Computed values

| compound | space group | case | method | work function [eV] | expt. |
|---|---|---|---|---|---|
| La$_2$ZrN (001) surface | Immm | - | r2SCAN+rVV10 | 2.47 | - |
| Heusler Ni$_2$TaGa (111) surface | - | spin polarisation off | r2SCAN meta-GGA | 4.88 | - |
| LaZnGe (11$\bar{2}$8) surface | P6$_3$/mmc | - | r2SCAN meta-GGA | 3.40 | - |
| Ti$_2$CuGa (311) surface | P4/mmm | - | GGA-PBEsol | 4.01 | - |
| B20 PtAl (110) surface | - | - | DFT-LDA | 4.77 | - |
| Nb$_4$AlC$_3$ (10$\bar{1}$0) surface | P6$_3$/mmc | - | GGA-PBEsol | 3.97 | - |
| ScNi$_3$ (221) surface | Pm$\bar{3}$m | - | r2SCAN meta-GGA | 3.90 | - |
| Cu$_2$SnSe$_2$S (310) surface | Cmc2$_1$ | - | r2SCAN+rVV10 | 5.22 | - |
| Zr$_{13}$Zn$_2$ (1$\bar{2}$1) surface | P$\bar{1}$ | - | r2SCAN meta-GGA | 4.05 | - |
| FeNiPt$_2$ (212) surface | P4/mmm | - | r2SCAN meta-GGA | 4.82 | - |
| Zr$_3$ZnN (011) surface | Cmcm | - | DFT-LDA | 3.78 | - |
| Li4Mg | R-3m | (0001) surface | r2SCAN meta-GGA | 3.27 | - |
| Zr6AuIn | Pm-3 | (210) surface | r2SCAN meta-GGA | 3.72 | - |
| Hf$_{11}$N$_{12}$ (21$\bar{1}$) surface | P$\bar{1}$ | - | GGA-PBEsol | 2.39 | - |
| W$_2$Mo$_3$Si$_3$ (001) surface | Ibam | - | r2SCAN meta-GGA | 4.32 | - |
| In$_2$AsS (110) surface | P4/mmm | - | r2SCAN meta-GGA | 4.12 | - |
| Hf$_2$Mn$_3$Ni (01$\bar{1}$5) surface | R$\bar{3}$m | - | r2SCAN meta-GGA | 3.93 | - |
| Mg$_2$IrSi (0001) surface | P6$_3$/mmc | - | DFT-LDA | 2.80 | - |
| Zr$_2$Ta$_2$C$_3$ (201) surface | C2/m | - | r2SCAN meta-GGA | 3.70 | - |
| MgNb$_2$Ru$_3$ (11$\bar{2}$0) surface | P$\bar{3}$m1 | - | r2SCAN meta-GGA | 4.49 | - |
| Ca$_3$Au$_2$Bi$_2$ (131) surface | Cmmm | - | r2SCAN meta-GGA | 3.53 | - |
| Hf$_3$O (11$\bar{2}$6) surface | R$\bar{3}$c | - | r2SCAN meta-GGA | 3.44 | - |
| Fe$_8$Co (110) surface | I4/mmm | - | r2SCAN meta-GGA | 4.87 | - |
| La3Co4Si4 | I-43m | (110) surface | r2SCAN meta-GGA | 2.55 | - |
| Ge$_3$Te$_4$ (0001) surface | R$\bar{3}$m | - | r2SCAN meta-GGA | 4.90 | - |
| B2 OsAl (210) surface | - | - | r2SCAN+rVV10 | 4.62 | - |
| NdRh2P2 | P4/nmm | (111) surface | r2SCAN meta-GGA | 4.14 | - |
| Tm$_4$Rh$_7$Ge$_6$ (211) surface | Im$\bar{3}$m | - | r2SCAN meta-GGA | 3.95 | - |
| L12 LaSn$_3$ (110) surface | Pm$\bar{3}$m | - | r2SCAN meta-GGA | 3.85 | - |
| Nb | Pm-3n | (310) surface | r2SCAN meta-GGA | 3.93 | Nb (Im-3m): work function 4.18 eV (single crystal, (310) face, thermionic emission) |
| Pd3Se | Cmcm | (112) surface | r2SCAN meta-GGA | 5.09 | - |
| Cu$_{15}$CdGa$_4$ (115) surface | P4/mmm | - | r2SCAN meta-GGA | 4.78 | - |